DFT results

[r²SCAN+rVV10 shifted to the HSE06 gap] Cd₂ZnTe₃ (Cc): refractive index at 589 nm at 15° to the c axis = 3.04, index of refraction at 589 nm along a principal axis tilted 34° from a = 3.05, refractive index n along [010] at λ = 589 nm = 3.05